First-principles data

Crystal	Space group	Case	Functional	Total spin moment for q = +1 [μB]	Total spin moment for q = -1 [μB]
orthorhombic hafnium oxide	Pca21, orthorhombic	silicon-hydrogen pair (Si_Hf–H_i)	HSE06 hybrid DFT	0	0